Within SevenNet-0 (machine-learned potential), orthorhombic Mo₇TaW [Imm2] is found to have a bulk modulus of 242 GPa.

Within EAM (force field), tetragonal MoTa₂ [P4/nmm] is found to have a bulk modulus of 212 GPa.

Within DFT-PBEsol, monoclinic Ba₂S₃Y [C2/m] is found to have a bulk modulus of 61 GPa.

tetragonal B₂C₂Ca [I4/mcm] was studied in hybrid DFT (HSE06), where its bulk modulus equals 141 GPa.

RuFeP4 [P2/m] was studied in DFT-PBEsol, where its bulk modulus equals 202 GPa.

Within DFT-PBEsol, trigonal ordered Cd₀.₆₂₅Zn₀.₃₇₅S₀.₃₇₅Se₀.₆₂₅ [P3m1] is found to have a bulk modulus of 57 GPa.

Within PET-OMat-S (machine-learned potential), orthorhombic CuPd₃Zn [Cmcm] is found to have a bulk modulus of 148 GPa.

Within hybrid DFT (HSE06), tetragonal ordered Hf₀.₅Zr₀.₅Au [P4mm] is found to have a bulk modulus of 144 GPa.

Within DFT-PBEsol, monoclinic AgCu₃Sr₄Zn₂ [Cm] is found to have a bulk modulus of 38 GPa.

Within DFT-PBEsol, monoclinic O₆Sn₂V [C2/m] is found to have a bulk modulus of 138 GPa.

VNiGa [P-6m2] was studied in DFT-PBEsol, where its bulk modulus equals 184 GPa.

Within DFT-PBEsol, rhombohedral Ir₃Ta [R3̄m] is found to have a bulk modulus of 355 GPa.